1. Na2(NH3)H2 (Cm, No. 8): r2SCAN+rVV10 G 8 GPa, elastic modulus 21 GPa
2. LaOs (P63/mmc, No. 194): LDA heat of formation -0.02 eV atom⁻¹
3. HgIr2Se4 (Fd-3m, No. 227): HSE06 theoretical lowest direct bandgap 1.40 eV, theoretical electronic band gap Eg with SOC included 1.17 eV
4. Ba4ZrW2O12 (R-3m, No. 166): r2SCAN magnetization M 0.00 μB per atom